Computed values

We ran optB88-vdW on AsCl5 (space group P21/c) and found that its electron band mass is 1.23 m_e.

When Zr2NbCN2 (space group I4mm) is calculated with PET-OMat-S (machine-learned potential), the incompressibility is 245 GPa.